Computed values

Calculations on O diffusion into the stepped Ru(10-15) surface (θ_O = 14.8 nm⁻² (15 atoms/cell), least-bound atom, IS: lowest subsurface minimum at depth ≤ 2.15 Å, FS: lowest minimum at depth 2.15–4.3 Å, rest of the adlayer still adsorbed) with BEEF-vdW + harmonic transition-state theory on rescaled rev-vdW-DF2 geometries and vibrations (remark: not checked against measurements) yield a log₁₀ k (T = 200 °C, k in s⁻¹) of -13.6, a log₁₀ k (T = 300 °C, k in s⁻¹) of -9.0 and a log₁₀ k (T = 400 °C, k in s⁻¹) of -5.7.
Calculations on outward diffusion of H at the TiN(100) surface (the weakest-bound atom of a 9.8 H atoms/nm² adlayer (7 per cell), others kept on the surface, from its most stable site 2.15–4.3 Å deep to its most stable site within 2.15 Å below the surface, tunnelling neglected) with rev-vdW-DF2 + harmonic transition-state theory (remark: not checked against measurements) yield a log₁₀ k (T = 200 °C, k in s⁻¹) of 9.4, a log₁₀ k (T = 300 °C, k in s⁻¹) of 10.1 and a log₁₀ k (T = 400 °C, k in s⁻¹) of 10.6.
With BEEF-vdW + harmonic transition-state theory on rescaled rev-vdW-DF2 geometries and vibrations, we obtain for P migration toward the interior of IrAl at its Al/Ir-terminated (110) facet (P at 2.0 atoms/nm², initial state the most stable surface site, final state the most stable site 2.15–4.3 Å beneath the surface) (remark: not checked against measurements; a whole plane shifted sideways, so it may depend on the slab's size; a lower route may have been missed; rough, as the saddle is mainly a motion of other atoms; the saddle leads to a state with a displaced host atom) a log₁₀ k (T = 200 °C, k in s⁻¹) of -50.6, a log₁₀ k (T = 300 °C, k in s⁻¹) of -39.6 and a log₁₀ k (T = 400 °C, k in s⁻¹) of -31.8.
With transition-state theory on r2SCAN+rVV10, we obtain for the reaction Al-O + H2 → Al-H + H-O of one molecule with one Al-O bond in amorphous LaAlO3 (at one 1.78 Å bond picked for a low transition state, with the attacked Al bonded to 4 O, and the leaving O to 3 Al and 1 La at angles of 91°, 92° and 175° to the bond) (remark: not checked against measurements; a learned potential made the glass; the search is unsure in glasses with a metal; the attacked bond doesn't fully break; no tunnelling or back reaction) a log10 rate coefficient (s⁻¹, molecule already at the bond, 400 °C) of 5.2, a log₁₀ k<sub>eff</sub> (effective rate per bond in s⁻¹, equilibrium with 1 bar gas, 400 °C) of -0.5, a log10 rate coefficient (s⁻¹, molecule already at the bond, 900 °C) of 7.9 and a log₁₀ k<sub>eff</sub> (effective rate per bond in s⁻¹, equilibrium with 1 bar gas, 900 °C) of 2.5.